First-principles data

r2SCAN predicts that La4HfIr3O14 (space group #166) has a net magnetic moment μ of 0.00 Bohr magnetons per atom.

r2SCAN+rVV10 predicts that the (110) surface of MgCd2Se2S (space group #36) has a surface formation energy of 0.51 J/m².

r2SCANh gives Ca5Ge2Te2 (space group #64) a ΔE_f of -1.31 eV/atom.

r2SCAN+rVV10, against HSE06's band edges gives As_Se in Li4In6Se11 (space group #5) a depth of the donor charge transition level from the CBM of 1.07 eV, an acceptor ionization energy ΔE_A from the valence band edge of 1.58 eV, a distance of the deepest charge transition level from the closer band edge of 0.98 eV, a photon energy at the acceptor emission maximum of 1.22 eV and a classical barrier for nonradiative carrier capture of 1.03 eV.

r2SCAN gives V15OsB16 (space group P-4m2) a K_0 of 295 GPa.

r2SCAN gives β-NiGa a shear modulus of elasticity of 50 GPa and a tensile modulus of 138 GPa.

HSE06 gives RbSc3Ta2W2O16 (space group #15) a theoretical electronic band gap of 4.97 eV.

PBEsol gives Ti8N7 (space group #212) a K_0 of 258 GPa.

r2SCAN predicts that VMoAl3Si (space group #7) has a ΔE_f of -0.31 eV/atom.

r2SCAN+rVV10 predicts that In3Al3SiS8 (space group #5) has a ΔE_f of -0.91 eV/atom.

r2SCAN+rVV10 predicts that Sr2CaF6 (space group #151) has a net magnetic moment μ of 0.00 Bohr magnetons per atom.

r2SCAN+rVV10 predicts that Ag2HgSiTeSe3 (space group #8) has a net magnetic moment μ of 0.00 Bohr magnetons per atom.

r2SCAN predicts that the (110) surface of Ba4Y2Cu5FeO14 (space group #65) has a surface formation energy of 1.06 J/m².

r2SCAN gives LuV6S8 (space group #164) a K_0 of 92 GPa.

r2SCAN+rVV10 gives Sr2Ca5Zn2As2Se6 (space group #164) a ΔE_f of -1.89 eV/atom.

r2SCAN gives Cd9In14GeS32 (space group #12) a ΔE_f of -0.77 eV/atom.

r2SCAN predicts that the (310) surface of Pt3GaGe5 (space group #31) has a surface formation energy of 0.90 J/m².

r2SCAN predicts that the (10-11) surface of TaNbC2 (space group #194) has a surface formation energy of 2.67 J/m².

r2SCAN gives AlIr2O6 (space group Pbcn) a cell volume per atom of 10.0 A^3/atom.

r2SCAN+U predicts that tungsten dioxide (space group #4) has a shear modulus of elasticity of 139 GPa and a tensile modulus of 351 GPa.

r2SCAN+U gives Ba3VO5 (space group #140) a K_0 of 77 GPa.

HSE06 predicts that PdSiS (space group #29) has a theoretical lowest direct bandgap of 1.32 eV.

r2SCAN gives YRhMoO6 (space group P-31c) a ΔE_f of -2.26 eV/atom.

r2SCAN gives Mg9Al (space group #187) a volumetric mass density of 1.88 g/cm3, a decomposition energy ΔE_d (compound minus competing phases) of 26 meV per atom, a cohesive energy E_c of 1.88 eV/atom and a total density of states (TDOS) at E_F of 0.35 per eV per atom.